First-principles data

crystal; case; functional; electronic density of states near the Fermi level (within about 0.2 eV) [states/eV per atom]
TiIr; (010) film, t_film ≈ 8 Å, surface ∥ parent {110}_tet, Pt replacing the outermost Ir; DFT-LDA; 1.289